First-principles data

At the r2SCAN meta-GGA level, orthorhombic LiZr2N3 (space group Immm, #71) shows a formation energy per atom of -1.71 eV/atom. At the r2SCAN meta-GGA level, tetragonal Mn4N3 (space group I4/mmm, #139) shows a volume of 10.1 A^3/atom.